## IGZO (space group P2/m, No. 10), lithium atom occupying a zinc lattice site, ordered-cation model, ground-state structure for each q
HSE06 results
remark: not checked against measurements
ΔE^f (q = -1, EF = Ev, hydrostatic, ΔV/V0 = -1.5%): -64 meV
ΔE^f (q = -1, EF = Ev, hydrostatic, ΔV/V0 = +1.5%): 52 meV
strain-induced shift in formation energy under -2% in-plane biaxial strain on (001), q = -1, EF = E_VBM: 96 meV
strain-induced shift in formation energy under +2% in-plane biaxial strain on (001), q = -1, EF = E_VBM: -120 meV
ΔE^f (q = -1, EF = Ev, σ ∥ [100], ε = -1%): 11 meV
ΔE^f (q = -1, EF = Ev, σ ∥ [100], ε = +1%): -13 meV

## Si_ad on Ni/Si-terminated L1_2-Ni3Si(100), surface atoms displaced to the lowest-energy structure found in the as-cut cell
RPBE results
remark: not checked against measurements; uses lower magnetic states in which it wasn't relaxed
effective formation energy for the stoichiometric composition of the bulk at 300 °C, relative to that bulk: 1.24 eV

## a free-standing (11-20) film of 10 cation layers cut from wurtzite (P63mc) ZnO, at +2% biaxial strain, bare
PBEsol on r2SCAN+rVV10 geometries results
remark: not checked against measurements
γ_surf (mean of both faces, relative to the equally strained crystal): 0.97 J/m2
energy relative to the bulk wurtzite (P63mc) phase without strain: 193.2 meV per cation
energy of the equally strained crystal that it was cut from relative to the bulk wurtzite (P63mc) phase without strain: 9.2 meV per cation
magnitude of the vacuum potential step across the slab: 0.01 eV

## monoclinic hafnium oxide (space group P2_1/c, No. 14), magnesium atom occupying a hafnium lattice site neighboring a nitrogen atom occupying an oxygen lattice site, lowest-energy configuration for each charge state
DD-r2SCAN results
remark: the supercell may bias an open shell's anisotropy; not checked against measurements
dΔE_f/dε for (001) in-plane biaxial strain (positive in tension), q = +2, εF = 0 at the VBM: -112 meV/%
first derivative of the defect formation energy with respect to tensile strain, [100] uniaxial stress, q = +2, Fermi level pinned at the top of the valence band: -9 meV/%

## clean TiN(100) surface, reaction WF6 → WF5* + F* at a full inhibitor layer of aniline (bound by aniline → C6H6N* + ½ H2; 4.5 per nm²), lateral cell area 1.78 nm², under 10 Pa of gas
transition-state theory on optB88-vdW//r2SCAN+rVV10 results
remark: not checked against measurements; from a constrained structure, not a true saddle; the top may be a constrained point on the way into the layer; with estimated vibrations
Arrhenius activation energy referenced to the adsorbed state at 400 °C: 1.43 eV
common logarithm of the forward reaction rate coefficient (per second, from the adsorbed state) at 400 °C: 1.5
log10 of the probability of reaction per gas-surface collision at 400 °C: -10.2

## gaseous GeEt
ωB97M-V//PBE0-D3(BJ) results
ground-state 2S+1: 2

## dissociative electron ionisation of an isolated Rh(O)H molecule giving neutral RhH, O⁺ and 2 outgoing electrons
r2SCAN-D4//ωB97X-D3(BJ) results
remark: not checked against measurements
thermodynamic energy threshold E_thr at 0 K: 17.85 eV

## Zr(NEtMe)4 adsorbed on bare C54-TiSi2(001), coverage 0.64 per nm², intact
rev-vdW-DF2 results
remark: the thin slab distorts; the surface is metastable, as it has a lower form; a bond of the surface opens
shortest bond from adsorbate Zr to surface Si: 2.71 angstrom

## the reaction CH2CO* → CH2C* + O* on Ru(10-11)
optB88-vdW//rev-vdW-DF2 results
remark: the same calculation in rev-vdW-DF2 missed its lab check
activation energy from the adsorbed reactant: 0.81 eV
ETS − E(gas-phase reactant): -1.69 eV

## In-Ga-Zn oxide (amorphous, 3:1:1 metal atomic ratio), O atom (of a hydroxyl; neighbours In at 2.16 Å (which has 5 O), In at 2.27 Å (6 O); H at 0.980 Å; 0.98 Å from the defect) at interstitial H (charge -1; as a hydroxyl; nearest metals In at 2.7 Å, In at 2.7 Å, In at 2.9 Å, In at 3.0 Å and Ga at 3.0 Å)
HSE06 on r2SCAN geometries results
remark: such values missed their lab check; a learned potential made the glass; metals trap two of the electrons, and in HSE06 such forms are almost never as stable as charge +1
C_Q(¹⁷O): -5.62 MHz
asymmetry parameter η of the electric field gradient tensor: 0.59

## 2H-MoSe2 (space group P63/mmc), Ga on Mo's site
G0W0 from r2SCAN + r2SCAN+rVV10 relaxation energies results
remark: a charge may not be stable; a doubtful quasiparticle; not converged with the cell's size; not checked against measurements
(2-/3-) thermodynamic transition level above the valence band edge: 1.45 eV

## Sb-doped wurtzite AlN with Sb on 4.17% of cation sites, no applied stress, one SQS realization with cell contents Al46Sb2N48, uniformly poled (one domain)
HSE06 results
remark: not checked against measurements
elastic constant C11: 384 GPa
elastic constant C12: 138 GPa
elastic constant C13: 104 GPa
elastic constant C33: 363 GPa
elastic constant C44: 104 GPa

## HI on Br/Mo(110) at an Br precoverage of 6.2 atoms/nm², 1.12 nm² surface supercell
RPBE//rev-vdW-DF2 results
remark: the same calculation in rev-vdW-DF2 missed its lab check on clean surfaces; an adsorbed state may be short-lived
change in adsorption energy relative to the clean surface (positive = weaker binding): 0.50 eV

## O interstitial near the amorphous HfO2/amorphous InGaZn4O7 interface, 7.1 Å into the amorphous InGaZn4O7 from interface 1, bonded to 1 In + 1 O + 1 Zn at charge 0, bonded to 1 Ga + 1 In + 1 Zn at charge -2, Fermi level at the VBM of amorphous InGaZn4O7, against O2 molecules
HISS results
remark: one site in one model; not checked against measurements
formation energy for a defect charge of 0: 0.69 eV

## anatase TiO2 with 2 B for Ti and 1 O vacancy in 12 formula units, lowest arrangement found, stress-free, space group P1, the ideal anatase cell's axes a ≤ b, single domain at 0 K and fixed strain
r2SCAN+rVV10 with PBEsol's Born charges and ε∞ results
remark: this method missed its lab check
εr along b between E = −1 and +1 MV/cm: 34.6
induced dielectric polarization P_ind (E ∥ b, 1 MV/cm): 2.98 μC/cm²
energy storage density at 1 MV/cm along b: 1.48 J/cm³

## clean RuAl(110) surface, C atom (in CO; bonded to O, and to Ru of the surface) of reacted COS (split into CO (on Ru) and S (on Al and Ru)), adsorbed at an areal density of 1.00/nm²
RPBE ΔSCF on r2SCAN+rVV10 geometries results
remark: its lab check passed, but had no case like this; other products may be lower
C 1s binding energy (referenced to the Fermi level, calibrated to one measured line): 285.52 eV

## wet-etch reaction in which aqueous F⁻ breaks the Ge-H bond of a Ge(SiH3)2F-H cluster modeling SiGe, 3 additional explicit water molecules, 1 M etchant, associative mechanism
PBE0-D3(BJ)/SMD//B3LYP-D4 results
remark: this method missed its lab check; ωB97M-V's barriers for Ge and SiGe are far above those from measured etch rates
activation free energy at 25 °C (largest rise from the reactants or any earlier minimum): 143.9 kJ mol⁻¹
log10 of the Eyring rate constant per bond (s⁻¹) at 25 °C and 1 M etchant: -12.4

## bare hexagonal La2O3(0001), surface O atom (bonded to 4 La; 0.7 Å below the adsorbate-free surface's top heavy atom) beside reacted MeOH (split into CH3O (on La) and H (on La and O)), coverage 0.83 per nm²
r2SCAN ΔSCF on r2SCAN+rVV10 geometries results
remark: its lab check passed, but had no case like this; the substrate's O line converged slowly; other products may be lower; a little less sure, as it converged slowly
O 1s CLS relative to the substrate component: -0.04 eV
O 1s core-level shift from the substrate line (final-state part only): 0.14 eV

## ionization equilibrium [Co(OH)2(H2O)4]⁺ ⇌ H⁺ + [Co(OH)3(H2O)3] in aqueous media
PBE0-D3(BJ)/SMD//B3LYP-D4 with no outer waters and a literature proton hydration energy results
remark: the same calculation in ωB97M-V/SMD missed its lab check; the method's mean absolute error on like measurements is 4.1 log units
pKa value at 25 °C: 7.3

## Si0.5Ge0.5(100), with OH on each dimer's Si and H on its Ge, on alternate sides of the row, reaction Ge-H* + SiMe3(NMe2) → Ge-SiMe3* + HNMe2 (SiMe3(NMe2) = (dimethylamino)trimethylsilane), lateral cell area 1.22 nm², under 10 Pa of gas
transition-state theory on optB88-vdW//r2SCAN+rVV10 results
remark: r2SCAN+rVV10 missed its lab check on sticking probabilities; one random arrangement of the alloy; with estimated vibrations
common logarithm of the forward reaction rate coefficient (per second, from the adsorbed state) at 250 °C: -0.4

## the aqueous cleavage of the Ge-Si bond of Ge(OSiH3)2(SiH3)-SiH3 (a cluster model of SiGe under its native oxide) by HF, 3 further explicit waters, etchant at 1 mol/L, associative path
ωB97M-V/C-PCM//B3LYP-D4 results
remark: this method missed its lab check
complexation free energy at 25 °C (reactant complex minus separated reactants): 28.0 kJ mol⁻¹
Gibbs free energy of the intermediate (adduct) relative to the separated reactants at 25 °C: 62.7 kJ mol⁻¹
Gibbs free energy of TS2 (Ge–Si bond cleavage with H transfer) relative to the separated reactants at 25 °C: 171.0 kJ mol⁻¹
relative Gibbs energy of the post-reaction complex (25 °C, separated reactants as zero): 1.3 kJ mol⁻¹

## Mo(N(CH3)2)4 adsorbed on Mo3Si(110) terminated by a plane of Si atoms
r2SCAN+rVV10//rev-vdW-DF2 results
remark: the same calculation in rev-vdW-DF2 missed its lab check; an adsorbed state has a lower form, perhaps behind a barrier
adsorption energy (negative values indicate binding): -1.39 eV
ΔE_form (ref. Mo(s), CH4(g), NH3(g), H2(g)): 8.85 eV

## ditungsten nitride (space group I4_1/amd, No. 141), titanium interstitial
PBEsol on r2SCAN geometries results
remark: not checked against measurements; the host's order may not be its lowest; a lower, disordered structure isn't counted; it pushes an atom of W off its site
solution energy of Ti relative to bulk Ti: 5.30 eV

## oxygen vacancy near the a-HfO2/a-In3GaZn2O8 interface, 0.0 Å into the amorphous HfO2 from interface 2, total charge 0, reaction: the O vacancy + H2 → 2 H on its cations
RPBE results
remark: one path at one site in one model; may include a change elsewhere in the stack; an end point may not be fully relaxed; not checked against measurements
activation energy of the reverse reaction: 0.39 eV

## the gas-phase reaction Al(CH3)3 → Al(CH2)(CH3) + CH4
optB88-vdW//PBE0-D3(BJ) results
remark: the same calculation in ωB97M-V missed its lab check on main-group barriers
one-step enthalpy of activation, 298 K: 291.7 kJ mol⁻¹

## the gas-phase dissociative electron attachment e⁻ + FeCp → Fe⁻ + Cp
PBE0-D3(BJ)//ωB97X-D3(BJ) results
remark: not checked against measurements; a ground state's spin is unsure
thermodynamic energy threshold E_thr at 0 K: 2.45 eV

## disordered RuO2 layer on Ru(0001), with 3.8 OH per nm² (a model of ruthenium's native oxide), reaction O-H* + TiCl4 → O-TiCl3* + HCl, 1.57 nm² cell
r2SCAN+rVV10 results
remark: one patch of a glass that a learned potential made; other bonds change too
dTS(H–Cl) of the bond formed in the reaction: 1.35 angstrom
dTS(Ti–O) of the bond formed in the reaction: 1.81 angstrom
dTS(O–H) of the bond cleaved in the reaction: 1.62 angstrom
dTS(Ti–Cl) of the bond cleaved in the reaction: 2.72 angstrom
lower bound on the imaginary frequency of the transition state: 130 cm^-1
ZPE contribution to the energy of the transition state measured from the separated reactants: -0.10 eV

## amorphous carbon hydrogenated to 36 at.% H (model composition C96H54), one Ne atom
rev-vdW-DF2 on r2SCAN+rVV10 geometries results
remark: not checked against measurements; the glass is a bond-switching model
median permeation activation energy EP (5 cells, maximum along the most favorable pathway through the glass, measured from the free gas): 0.91 eV
diffusion energy barrier ΔE_diff (top of the easiest pathway through the glass, with the lowest-energy site as zero), median value for 5 cells: 0.94 eV

## loss of one H atom from adsorbed CH3C(CH)O to the Co(0001) surface, leaving CH3C(C)O* and H*
optB88-vdW//rev-vdW-DF2 results
remark: not checked against measurements
reaction energy for separately adsorbed reactants and products: 0.15 eV

## amorphous silicon oxycarbide with 9% C and no H (modelled as Si42C10O64), reaction Si-O + HF → Si-F + H-O of one molecule with one Si-O bond, at one 1.67 Å bond picked for a low transition state, with the attacked Si bonded to 4 O, and the leaving O to 2 Si at an angle of 133° to the bond
rev-vdW-DF2 on r2SCAN+rVV10 geometries results
remark: the same calculation in r2SCAN+rVV10 missed its lab check on reaction energies; the glass is a bond-switching model
ΔEr with respect to the isolated gas molecule and the empty glass host (exothermic if < 0): -1.38 eV

## ZrO2 in the tetragonal P42/nmc structure with Nb replacing 12.5% of the cations and N replacing 6.25% of the anions, zero stress, one Zr28Nb4O60N4 special quasirandom structure (SQS)
r2SCAN results
remark: the same calculation in r2SCAN+rVV10 missed its lab check; the tetragonal cell is distorted, and is tetragonal only on average
direction-averaged clamped-strain static permittivity: 44.4
smallest principal component of the clamped static dielectric tensor: 19.3
intermediate principal static dielectric constant (strain-clamped): 54.4
maximum principal static dielectric constant, strain-clamped: 59.5

## Pd_3 on single-layer WSe2, unreacted with the surface
PBEsol results
remark: the same calculation in r2SCAN+rVV10 missed its lab check
energy of the heaped or upright form less the flat-lying form: 1.08 eV